formula; system; theory; remark; BE(Xe 3d5/2) relative to E_vac of the surface prior to adsorption (single-line experimental calibration) [eV]
pristine (001) facet of m-HfO₂; Xe atom (bonded to Hf of the surface) of reacted XeF2 (split into Xe (on Hf) and 2 × F (on Hf)), adsorbed at an areal density of 0.95/nm²; HSE06 ΔSCF on r2SCAN+rVV10 geometries; "its lab check passed, but had no case like this; the surface is metastable, as it has a lower form; other products may be lower"; 675.66
Si(100)-(2×1), with one NH2 and one H on each dimer, and every NH2 on the same side of the row; Xe atom (no bond to the surface) of reacted XeF2 (split into Xe (with no bond to the surface) and 2 × F (on Si)), coverage 0.85 per nm²; HSE06 ΔSCF on r2SCAN+rVV10 geometries; "its lab check passed, but had no case like this; other products may be lower"; 675.10